Computed values

| compound | space group | theory | result |
|---|---|---|---|
| tetragonal GeNbZr | I4/mmm, no. 139 | r2SCAN meta-GGA | occupation n_4d per Zr atom 3.1; zirconium 4d band centre (filled states only, Fermi level at zero) -1.85 eV; occupation n_4d per Nb atom 4.3; niobium 4d band centre (filled states only, Fermi level at zero) -2.08 eV; occupation n_4s per Ge atom 1.3; germanium 4s band centre (filled states only, Fermi level at zero) -9.05 eV |
| tetragonal As2BaFeIr | I-4m2, no. 119 | r2SCAN meta-GGA | occupation n_5p per Ba atom 6.0; barium 5p band centre (filled states only, Fermi level at zero) -14.25 eV; occupation n_3d per Fe atom 6.7; iron 3d band centre (filled states only, Fermi level at zero) -3.18 eV; occupation n_5d per Ir atom 8.1; iridium 5d band centre (filled states only, Fermi level at zero) -3.38 eV |
| rhombohedral N8Na4ScU3 | R-3m, no. 166 | r2SCAN meta-GGA | occupation n_2p per N atom 3.9; occupied N 2p band center relative to the valence band maximum -2.97 eV |
| CaNiPt3B | Cmmm | r2SCAN meta-GGA | occupation n_3d per Ni atom 8.8; nickel 3d band centre (filled states only, Fermi level at zero) -1.47 eV; occupation n_5d per Pt atom 9.0; platinum 5d band centre (filled states only, Fermi level at zero) -3.88 eV; occupation n_2p per B atom 2.6; boron 2p band centre (filled states only, Fermi level at zero) -5.37 eV |
| trigonal BrCeGa | P-3m1, no. 164 | r²SCAN+rVV10 | occupation n_4p per Ga atom 2.2; occupied Ga 4p band center relative to the valence band maximum -2.19 eV; occupation n_4p per Br atom 5.3; occupied Br 4p band center relative to the valence band maximum -4.48 eV |
| monoclinic O12SbSe4V | P21/c, no. 14 | r2SCAN meta-GGA | occupation n_3d per V atom 3.0; occupied V 3d band center relative to the valence band maximum -2.18 eV; occupation n_5s per Sb atom 0.7; occupied Sb 5s band center relative to the valence band maximum -11.47 eV; occupation n_5p per Sb atom 1.0; occupied Sb 5p band center relative to the valence band maximum -7.68 eV |
| Sc2Cu2Zn3 | C2/m | r2SCAN meta-GGA | occupation n_3d per Sc atom 2.1; scandium 3d band centre (filled states only, Fermi level at zero) -1.84 eV; occupation n_3d per Cu atom 9.7; copper 3d band centre (filled states only, Fermi level at zero) -3.57 eV; occupation n_3d per Zn atom 10; zinc 3d band centre (filled states only, Fermi level at zero) -7.52 eV |
| monoclinic CsK4O6Re | C2/m, no. 12 | r2SCAN meta-GGA | occupation n_5p per Cs atom 5.9; occupied Cs 5p band center relative to the valence band maximum -7.73 eV; occupation n_3p per K atom 6.0; occupied K 3p band center relative to the valence band maximum -12.47 eV; occupation n_5d per Re atom 3.8; occupied Re 5d band center relative to the valence band maximum -4.21 eV |
| tetragonal CLa4Sn2 | I4/mmm, no. 139 | r2SCAN meta-GGA | occupation n_5d per La atom 1.9; occupation n_4f per La atom 0.2; lanthanum 4f band centre (filled states only, Fermi level at zero) -1.26 eV; occupation n_5s per Sn atom 1.4; tin 5s band centre (filled states only, Fermi level at zero) -6.72 eV; occupation n_5p per Sn atom 3.2 |
| cubic Br6Fr2MoNa | Fm-3m, no. 225 | r²SCAN+U+rVV10 | occupation n_4d per Mo atom 4.6; occupied Mo 4d band center relative to the valence band maximum -2.44 eV; occupation n_4p per Br atom 5.6; occupied Br 4p band center relative to the valence band maximum -1.53 eV |
| lanthanum orthoferrite (LaFeO3) | - | r²SCAN+U | occupation n_2p per O atom 5.0; occupied O 2p band center relative to the valence band maximum -2.47 eV |
| Au8GaSb2 | C2/m | r2SCAN meta-GGA | occupation n_5d per Au atom 9.7; gold 5d band centre (filled states only, Fermi level at zero) -4.53 eV; occupation n_4s per Ga atom 1.5; gallium 4s band centre (filled states only, Fermi level at zero) -6.07 eV; occupation n_4p per Ga atom 2.0; gallium 4p band centre (filled states only, Fermi level at zero) -3.97 eV |
| hexagonal Ba3MgO9TiW | P63mc, no. 186 | r2SCAN meta-GGA | occupation n_5p per Ba atom 5.9; occupied Ba 5p band center relative to the valence band maximum -10.55 eV; occupation n_3d per Ti atom 2.1; occupied Ti 3d band center relative to the valence band maximum -2.52 eV; occupation n_5d per W atom 3.1; occupied W 5d band center relative to the valence band maximum -4.29 eV |
| monoclinic Al2Cs2F2O3 | C2/m, no. 12 | r2SCAN meta-GGA | occupation n_2p per F atom 5.7; occupied F 2p band center relative to the valence band maximum -3.69 eV |
| rhombohedral CeRb3Sc3Se8 | R-3m, no. 166 | r²SCAN+rVV10 | occupation n_4p per Se atom 4.8; occupied Se 4p band center relative to the valence band maximum -1.65 eV |
| Nb3CoAl2C | Fd-3m | r2SCAN meta-GGA | occupation n_4d per Nb atom 4.1; niobium 4d band centre (filled states only, Fermi level at zero) -2.79 eV; occupation n_3d per Co atom 7.9; cobalt 3d band centre (filled states only, Fermi level at zero) -1.78 eV; occupation n_3p per Al atom 2.4; aluminum 3p band centre (filled states only, Fermi level at zero) -3.26 eV |
| triclinic C22H24CuN6O10 | P-1, no. 2 | r²SCAN+rVV10 | occupation n_2p per C atom 2.5; occupied C 2p band center relative to the valence band maximum -5.69 eV; occupation n_2p per O atom 4.8; occupied O 2p band center relative to the valence band maximum -3.81 eV |
| orthorhombic AgCaGa | Imm2, no. 44 | r2SCAN meta-GGA | occupation n_4d per Ag atom 9.8; silver 4d band centre (filled states only, Fermi level at zero) -5.10 eV; occupation n_4s per Ga atom 1.4; gallium 4s band centre (filled states only, Fermi level at zero) -6.13 eV; occupation n_4p per Ga atom 3.0; gallium 4p band centre (filled states only, Fermi level at zero) -1.97 eV |
| orthorhombic BaCuLaS3 | Pnma, no. 62 | r²SCAN+rVV10 | occupation n_5p per Ba atom 6.0; occupied Ba 5p band center relative to the valence band maximum -12.97 eV; occupation n_5d per La atom 1.9; occupation n_4f per La atom 0.2; occupied La 4f band center relative to the valence band maximum -1.88 eV; occupation n_3d per Cu atom 9.7 |
| monoclinic C13H13OP | Pc, no. 7 | r²SCAN+rVV10 | occupation n_2p per C atom 2.9; occupied C 2p band center relative to the valence band maximum -4.15 eV; occupation n_1s per H atom 0.7; occupied H 1s band center relative to the valence band maximum -5.17 eV; occupation n_3p per P atom 2.0; occupied P 3p band center relative to the valence band maximum -4.93 eV |
| monoclinic As4Ni3PdZr3 | Pm, no. 6 | r2SCAN meta-GGA | occupation n_4d per Zr atom 3.1; zirconium 4d band centre (filled states only, Fermi level at zero) -2.97 eV; occupation n_3d per Ni atom 8.9; nickel 3d band centre (filled states only, Fermi level at zero) -2.15 eV; occupation n_4d per Pd atom 9.1; palladium 4d band centre (filled states only, Fermi level at zero) -4.13 eV |
| hexagonal GaNbRu | P-62m, no. 189 | r2SCAN meta-GGA | occupation n_4p per Ga atom 2.2; gallium 4p band centre (filled states only, Fermi level at zero) -3.24 eV |
| W3Te2S4 | P3m1 | r²SCAN+rVV10 | occupation n_3p per S atom 4.3; occupied S 3p band center relative to the valence band maximum -4.91 eV |
| orthorhombic Cl3ITa | Immm, no. 71 | r²SCAN+rVV10 | occupation n_5d per Ta atom 3.6; occupation n_5p per I atom 5.2; occupied I 5p band center relative to the valence band maximum -1.78 eV; occupation n_3p per Cl atom 5.3; occupied Cl 3p band center relative to the valence band maximum -3.48 eV |